amorphous SiO2 with 4.1 OH per nm², reaction O-H* + MoCl5 → O-MoCl4* + HCl at a full inhibitor layer of methanesulfonic acid (bound by MeSO3H + OH* → CH3SO3* + H2O; 3.4 per nm²), 1.45 nm² cell by r²SCAN+rVV10 (remark: one patch of a glass that a learned potential made; the slab has a lower form) → TS bond length of the reacting H–Cl pair 1.41 Å, TS bond length of the reacting Mo–O pair 2.11 Å, TS bond length of the reacting O–H pair 1.41 Å, TS bond length of the reacting Mo–Cl pair 2.62 Å